{"formula": "amorphous InGaZnO4 of low density (5.24 g/cm³)", "case": "In atom (bonded to 5 O; to 6 O without the defect; 3.78 Å from the defect) at an O vacancy (charge +2; the missing O was bonded to 2 In and 1 Zn; nearest metals In at 2.0 Å, In at 2.1 Å, Zn at 2.3 Å, Ga at 3.1 Å and Zn at 3.2 Å)", "xc": "HSE06 on r2SCAN geometries", "remark": "such values missed their lab check, which had only other elements; a learned potential made the glass; includes a lasting rearrangement of the glass", "¹¹⁵In nuclear quadrupole coupling constant (C_Q) [MHz]": -153}
{"formula": "step in which adsorbed AlH3Br and adsorbed ScBr2 react to give adsorbed AlH2Br and adsorbed ScHBr2 on Al/Sc-terminated Al3Sc(111)", "xc": "r2SCAN+rVV10//rev-vdW-DF2", "remark": "the same calculation in rev-vdW-DF2 missed its lab check; a lower minimum lies just before the saddle; further bonds break past the saddle; the top lies below the separated reactants or products", "ΔE‡ from the separately adsorbed reactants [eV]": -0.08}
{"formula": "bare W(110) surface", "case": "Cl atom (in Cl3Mo; bonded to Mo, and to W of the surface) of the adsorbed product of the step MoCl4* → MoCl3* + Cl* (earlier: MoCl5 dissociates at its bond to Cl), coverage 0.88 per nm²", "xc": "PBEsol ΔSCF on r2SCAN+rVV10 geometries", "remark": "its lab check passed, but had no case like this; the product may have lower forms", "BE(Cl 2p3/2) relative to the Fermi edge with single-line experimental calibration [eV]": 198.95}
{"formula": "β-Si3N4(0001) termination carrying 6.0 NH2 + 6.0 NH per nm²", "case": "C atom (in C5H7O2, which has no bond to the surface; bonded to H and 2 C) of reacted acetylacetone (enol) (split into C5H7O2 (with no bond to the surface) and H (on N)), coverage 0.67 per nm²", "xc": "r2SCAN ΔSCF on r2SCAN+rVV10 geometries", "remark": "not checked against measurements; other products may be lower", "C 1s BE shift (ref. C bound to H and 2 C in Hacac vapor) [eV]": -2.49, "initial-state part of the C 1s shift (relative to C bonded to H and 2 C in gaseous Hacac) [eV]": -1.42, "final-state (screening) part of the C 1s shift (relative to C bonded to H and 2 C in gaseous Hacac) [eV]": -1.07}
{"formula": "substitutional N on the O site in amorphous In-Zn-O (In:Zn = 2:1)", "case": "mean over sites", "xc": "DFT (r2SCAN)", "remark": "a learned potential made the glass; not checked against measurements, and a related check on crystals missed; the RPA puts such levels lower in energy", "transition level (1+/1−) below Ec [eV]": 0.09}
{"formula": "a-SiO2 (4.1 OH/nm²)", "case": "Zr atom (bonded to 4 N, and to 2 O of the surface) of intact adsorbed Zr(NMe2)4, coverage 0.69 per nm²", "xc": "r2SCAN+rVV10", "remark": "one small patch, and a learned potential made the glass; the surface is metastable, as it has a lower form; at best metastable, as a reacted form is lower", "shortest Zr-N bond distance [Å]": 2.04, "maximum bond distance r_max(Zr–N) [Å]": 2.32, "minimum Zr–O bond distance to the substrate [Å]": 2.51, "longest adsorbate–surface Zr–O bond [Å]": 2.62, "height along the surface normal, measured from the adsorbate-free slab's topmost heavy atom [Å]": 0.8}
{"formula": "unsupported 3-cation-layer (001) slab cleaved from ferroelectric o-ZrO2 (Pca21)", "case": "polar axis c, 1×2 cell, with 1 × (O²⁻ added on the positive face and O²⁻ taken off on the negative face) per 53 Å² cell", "xc": "HSE06 on r2SCAN+rVV10 geometries", "remark": "not checked against measurements; it may have no barrier to the lower form; only metastable; the k-mesh can miss a band edge", "ionisation energy of the positively polarised face [eV]": 8.59, "ionization energy of the negative polar surface [eV]": 7.82, "EA of the positively polarized surface [eV]": 4.14, "Eea (negatively polarised face) [eV]": 3.38, "calculated bandgap (counting any surface states) [eV]": 4.5}
{"formula": "antiparallel bilayer of BN in Ab Ac stacking", "case": "sites lettered from the bottom, anions in capitals", "xc": "optB86b-vdW", "remark": "not checked against measurements; sensitive to the choice of valence shells", "energy relative to Ab Ba stacking [meV per unit cell]": 24.18, "vertical distance between the nearest atomic planes of adjacent layers [Å]": 3.515}
{"formula": "gaseous EtPO3H2", "case": "name: ethylphosphonic acid", "xc": "B2GP-PLYP-D3(BJ)//ωB97X-D3(BJ)", "remark": "not checked against measurements", "adiabatic ionization potential [eV]": 10.10}
{"formula": "HfSiO4", "sg": "I41/amd", "case": "N on O's site, charge +2, spin 1/2, about C1 symmetry, nucleus: Hf with 7 O at 2.01 to 2.46 Å and 1 N at 2.19 Å, 2.19 Å from the atom with the most spin", "xc": "DD-PBE0 on HSE06 geometries", "remark": "a lower, rearranged state exists", "site spin magnetisation (Voronoi-cell integration) [electrons]": -0.007}
{"formula": "monoclinic gallium oxide", "case": "Te-for-O substitution, on the O site with 3 Ga neighbours at a mean 1.91 Å, net spin 1 μB at charge +1 and 0 μB at charge 0", "xc": "HISS", "remark": "one charge is never the lowest (negative U); such barriers missed their lab check, and real ones can be far lower", "classical e⁻ capture barrier (CCD curve crossing, q_initial = +1) [eV]": 0.61, "activation barrier for capture of an electron at charge +1, Marcus model [eV]": 0.66}
{"formula": "H-covered Si(001)-2×1, with one C atom just under the site", "case": "reaction Si2H6(g) + H* → SiH3* + SiH4(g) (exchange with a surface group; the molecule's Si atom gives one of its own H atoms to the leaving group, and takes the surface's) at a surface Si atom, 2.36 nm² cell", "xc": "r2SCAN+rVV10", "Si-Si bond length of the newly formed bond in the product [Å]": 2.35, "d_Si-H (new bond, final state) [Å]": 1.49}
{"formula": "the gas-phase dissociation ScOF → ScO + F", "xc": "PBE0-D3(BJ)//ωB97X-D3(BJ)", "remark": "not checked against measurements", "ΔE_diss(0 K) [eV]": 5.90}
{"formula": "the reaction Ta(NH3)Cl4* → Ta(NH2)Cl4* + H* on N-terminated ε-TaN(10-11)", "xc": "r2SCAN+rVV10//rev-vdW-DF2", "remark": "this method puts whole depositions too far uphill; a bond is so stretched that an adsorbate may be little more than its pieces", "energy change of the surface reaction, each species adsorbed on its own [eV]": -1.14}
{"formula": "copper", "sg": "Fm-3m, #225", "case": "Rh_Cu at the unstable stacking fault along the 1/6[11-2] slip path on (111)", "xc": "RPBE on r2SCAN geometries", "remark": "not checked against measurements", "ΔE_seg (site adjacent to the fault plane, nearest position, negative = segregation favored) [eV]": 0.008, "segregation energy at the lowest-energy site near the fault (negative = bound) [eV]": -0.005}
{"formula": "SiCl3(CHCH2CH3)···Si(OH)(OSiH3)3 product complex formed from SiCl3(CH2CH2CH3) and Si(O)(OSiH3)3 in the gas phase", "case": "doublet; second reactant: a molecular model of a non-bridging oxygen, which is an Si-O radical; surface modeled: silica", "xc": "r2SCAN-D4//ωB97X-D3(BJ)", "remark": "not checked against measurements", "enthalpy minus the summed enthalpies of the isolated reactants, all at 298 K [kJ/mol]": -128.9}